First-principles data

| crystal | symmetry | case | method | remark | core-level Ca 2p binding-energy shift (relative to the perfect crystal) [eV] |
|---|---|---|---|---|---|
| CaF2 | Fm-3m | interstitial H next to interstitial H, charge 0, atom: Ca with 8 F at 2.34 to 2.38 Å and 1 H at 2.55 Å, 2.5 Å from the defect | PBEsol ΔSCF on r2SCAN geometries | such values missed their lab check, which had only other elements | 0.09 |